NbCo4Ag (F-43m) | DFT-HSE06 | largest spin moment on one atom: 2.006 μB
VCrFeGa (F-43m), Zn substituting for Ga, 1 in 8 | DFT-PBEsol (remark: doubtful) | density of states within about 0.4 eV of the Fermi level: 0.721 states/eV per atom | spin polarisation near the Fermi level: -67.37 % | net spin moment of the cell: 16.47 μB | largest spin moment on one atom: 1.711 μB